According to derived from the RPA on the spins' coupling (on r2SCAN+U's orbitals), CoC6O2N6H8 (space group C2/m) (remark: too small to rank the orders) has an energy gain of the best antiparallel spin arrangement over parallel alignment in the random phase approximation of -0.2 meV per magnetic atom.
According to r2SCAN, wollastonite-2M (monocalcium silicate) has a formation energy per atom of -3.28 eV per atom. Measurements on CaSiO3 (phase not stated) find a formation enthalpy of -1628.4 kJ/mol (298 K).
According to r2SCAN, monoclinic FeNbO4 (space group P2/c) has a formation energy per atom of -2.39 eV per atom.
According to r2SCAN+rVV10, Ge3SiTe4 (space group Pm-3m) has a net magnetization of 0.00 μ_B/atom.
According to derived from the RPA on the spins' coupling (on r2SCAN+U's orbitals), Fe2O(BO3) (space group P21/c) has an energy gain of the best antiparallel spin arrangement over parallel alignment in the random phase approximation of 46 meV per magnetic atom.
At the the RPA on formation and cohesion (on r2SCAN's orbitals) level, NiAs-type CuSn (space group P63/mmc) shows an E_coh (RPA) of 3.34 eV per atom.
At the r2SCAN level, Hf5TaOs4 (space group P4/mmm) shows a shear modulus of elasticity of 113 GPa and a tensile modulus of 288 GPa.
At the r2SCAN+rVV10 level, BaSrNBr (space group R-3m) shows a net magnetization of 0.00 μ_B/atom.